First-principles data

Task: estimate the r²SCAN result for monoclinic Na4Sr2SiP4 [Cc, no. 9].
Answer: electron effective mass at 2° from the normal to the bc plane 0.27 m0, me*[010] 0.29 m0 and electron mass 2° off the c-axis 0.65 m0

Task: estimate the r²SCAN result for triclinic Na2LaHgF8 [P-1, no. 2].
Answer: electron effective mass at 3° from [1−10] 4.6 m0, electron mass 14° off the c-axis 23 m0 and electron effective mass at 21° from [110] 37 m0

Q: What does r²SCAN+rVV10 give for monoclinic RbCrP2Se6S [C2, no. 5]?
A: The electron effective mass at 2° from the normal to the bc plane is 1.7 m0, the me*[010] is 1.8 m0 and the electron mass 2° off the c-axis is 3.4 m0.

Q: What does r²SCAN give for SrYGa3O7 [Cmm2]?
A: The me*[010] is 0.39 m0, the effective mass of electrons along the crystallographic c axis is 0.41 m0 and the electron m* (∥ a) is 0.41 m0.

Task: estimate the r²SCAN result for Sr6Mg7H26 [C2/m].
Answer: me*[010] 0.58 m0, electron mass 2° off the c-axis 1.0 m0 and electron effective mass at 2° from the normal to the bc plane 3.8 m0

Task: estimate the r²SCAN result for LiSrAl3N4 [P-1].
Answer: electron effective mass at 26° from the normal to the bc plane 0.45 m0, electron effective mass at 8° from [011] 0.70 m0 and electron effective mass at 14° from [1−11] 0.74 m0

Task: estimate the r²SCAN+U result for ErCrO4 [I4122].
Answer: mn* parallel to the (001) plane 6.7 m0 and effective mass of electrons along the crystallographic c axis 2.3 m0

Q: What does r²SCAN+rVV10 give for triclinic C12H32Er2O22 [P-1, no. 2]?
A: The electron effective mass at 21° from [101] is 3.2 m0, the electron effective mass at 7° from [10−1] is 5.3 m0 and the conduction-band effective mass 5° off the ac-plane normal is 11 m0.

Q: What does r²SCAN give for orthorhombic RbPb2F5 [Immm, no. 71]?
A: The electron m* (∥ a) is 0.67 m0, the me*[010] is 0.69 m0 and the effective mass of electrons along the crystallographic c axis is 0.71 m0.

Q: What does r²SCAN+rVV10 give for monoclinic Ba3S4I2 [C2/c, no. 15]?
A: The electron effective mass at 23° from [101] is 0.65 m0, the me*[010] is 1.4 m0 and the electron effective mass at 9° from [10−1] is 48 m0.

Task: estimate the r²SCAN+rVV10 result for rhombohedral LaGaPo2 [R-3m, no. 166].
Answer: mn* parallel to the (001) plane 0.41 m0 and effective mass of electrons along the crystallographic c axis 0.92 m0

Task: estimate the r²SCAN+U result for tetragonal Sr2YCoO6 [I4/mmm, no. 139].
Answer: mn* parallel to the (001) plane 17 m0

Task: estimate the r²SCAN+U result for orthorhombic iron(III) molybdate.
Answer: me*[010] 14 m0, electron m* (∥ a) 26 m0 and effective mass of electrons along the crystallographic c axis 38 m0

Q: What does r²SCAN give for tetragonal Ba2Cu3O4F2 [I4/mmm, no. 139]?
A: The mn* parallel to the (001) plane is 0.76 m0.

Q: What does r²SCAN+U give for orthorhombic KNa2FeO3 [Pnma, no. 62]?
A: The me*[010] is 0.67 m0, the effective mass of electrons along the crystallographic c axis is 0.86 m0 and the electron m* (∥ a) is 0.88 m0.

Task: estimate the r²SCAN+rVV10 result for triclinic C25H24AgN8O3P [P1, no. 1].
Answer: electron effective mass at 6° from [1−10] 6.8 m0 and electron effective mass at 9° from [110] 18 m0

Task: estimate the r²SCAN+rVV10 result for trigonal RbNaSn2As2 [P3m1, no. 156].
Answer: mn* parallel to the (001) plane 0.23 m0 and effective mass of electrons along the crystallographic c axis 0.38 m0

Q: What does r²SCAN+rVV10 give for Rb2Li2HfSe4 [C2/m]?
A: The me*[010] is 0.22 m0 and the effective mass of electrons along the crystallographic c axis is 0.88 m0.

Task: estimate the r²SCAN result for Ca2NbN3 [Cmc21].
Answer: effective mass of electrons along the crystallographic c axis 0.78 m0, electron m* (∥ a) 2.0 m0 and me*[010] 2.1 m0

Task: estimate the r²SCAN+rVV10 result for tunisite (NaCa2Al4(CO3)4(OH)8Cl).
Answer: mn* parallel to the (001) plane 0.64 m0 and effective mass of electrons along the crystallographic c axis 0.70 m0

Q: What does r²SCAN+rVV10 give for monoclinic Rb2ScNpTe4 [P2/m, no. 10]?
A: The me*[010] is 0.35 m0, the electron effective mass at 10° from [101] is 0.88 m0 and the electron effective mass at 2° from [10−1] is 1.8 m0.

Task: estimate the r²SCAN result for BaSr(SO3)2 [C2/c].
Answer: electron effective mass at 5° from the normal to the bc plane 1.3 m0, electron mass 5° off the c-axis 3.3 m0 and me*[010] 3.7 m0

Task: estimate the r²SCAN+U result for triclinic Na2MnP2O7 (disodium manganese diphosphate) [P-1, no. 2].
Answer: electron effective mass at 7° from [11−1] 0.48 m0, electron effective mass at 15° from the a axis 0.50 m0 and electron effective mass at 24° from [111] 0.52 m0

Task: estimate the r²SCAN+rVV10 result for monoclinic AgAtCl2 [C2/m, no. 12].
Answer: electron effective mass in a direction tilted 21 degrees from the perpendicular to the ab plane 0.26 m0, me*[010] 0.67 m0 and electron effective mass at 21° from the a axis 1.0 m0

Task: estimate the r²SCAN result for orthorhombic SrF2 (strontium difluoride) [Pnma, no. 62].
Answer: electron m* (∥ a) 0.48 m0, me*[010] 0.50 m0 and effective mass of electrons along the crystallographic c axis 0.53 m0

Task: estimate the r²SCAN+rVV10 result for monoclinic SnSbBS4 [P2_1, no. 4].
Answer: me*[010] 0.44 m0, electron effective mass in a direction tilted 12 degrees from the perpendicular to the ab plane 0.45 m0 and electron effective mass at 12° from the a axis 1.6 m0

Q: What does r²SCAN+rVV10 give for orthorhombic PmBr2Cl [Cmcm, no. 63]?
A: The me*[010] is 1.2 m0, the electron m* (∥ a) is 1.2 m0 and the effective mass of electrons along the crystallographic c axis is 1.5 m0.

Task: estimate the r²SCAN+rVV10 result for monoclinic CsAgPS3 [C2/m, no. 12].
Answer: me*[010] 0.27 m0, electron mass 5° off the c-axis 0.41 m0 and electron effective mass at 5° from the normal to the bc plane 4.5 m0

Task: estimate the r²SCAN+rVV10 result for monoclinic CsTl2SF [P2_1/m, no. 11].
Answer: me*[010] 0.22 m0, electron mass 2° off the c-axis 0.34 m0 and electron effective mass at 2° from the normal to the bc plane 2.9 m0

Q: What does r²SCAN give for CuAuNb2S4 [P-3m1]?
A: The mn* parallel to the (001) plane is 0.36 m0 and the effective mass of electrons along the crystallographic c axis is 0.22 m0.

Task: estimate the r²SCAN result for monoclinic Li4ZnSeO6 [C2, no. 5].
Answer: electron effective mass at 2° from [101] 0.57 m0, me*[010] 0.71 m0 and electron effective mass at 2° from [10−1] 0.95 m0

Q: What does r²SCAN+rVV10 give for Pa2O3Br4 [C2/m]?
A: The electron effective mass in a direction tilted 18 degrees from the perpendicular to the ab plane is 10 m0, the me*[010] is 30 m0 and the electron effective mass at 18° from the a axis is 47 m0.